Crystal & System & Method & Remark & Result \\
\hline
a-InGaO (In:Ga = 1:1) & In atom (bonded to 5 O; 3.58 Å from the defect) at an O vacancy (charge 0; the missing O was bonded to 3 Ga; nearest metals Ga at 1.5 Å, Ga at 1.7 Å, Ga at 2.5 Å, In at 3.0 Å and Ga at 3.3 Å) & r2SCAN meta-GGA & not checked against measurements; a learned potential made the glass; with the core hole its sign may differ & ΔE$_{B}$(In 1s, initial state) with respect to the pristine-film In average 0.01 eV; initial-state In 1s core-level binding energy shift relative to the same atom in the defect-free structure -0.07 eV \\
a-InGaZnO$_{4}$ (low density, 4.75 g/cc) & O atom (bonded to 1 In and 2 Zn; 3.46 Å from the defect) at interstitial H (charge +1; as a hydroxyl; nearest metals In at 2.7 Å, In at 2.8 Å, Zn at 2.9 Å, In at 3.2 Å and In at 3.6 Å) & r2SCAN meta-GGA & such values missed their lab check; a learned potential made the glass; includes a lasting rearrangement of the glass & oxygen-17 quadrupolar coupling C_Q 5.66 MHz; quadrupolar asymmetry 0.10 \\
the gas-phase oxidative addition Rh(acac)(cod) + H2 → RhH2(acac)(cod) & acac: acetylacetonate, cod: 1,5-cyclooctadiene & ωB97X-D3(BJ) & a species has a lower, rearranged form & 298 K reaction entropy at 1 bar -109.7 J/(mol K); change in zero-point energy on reaction 20.0 kJ mol⁻¹ \\
cleavage of the Si–H bond in the Si(OSiH$_{3}$)$_{3}$–H cluster model of native silicon oxide by H$_{2}$F$_{3}$⁻ in aqueous solution & 3 additional explicit water molecules, 1 M etchant, associative mechanism & LC-ωPBE-D3(BJ)/SMD//B3LYP-D4 & this method missed its lab check & free energy of the product complex with respect to the isolated reactants at 25 °C -65.0 kJ mol⁻¹ \\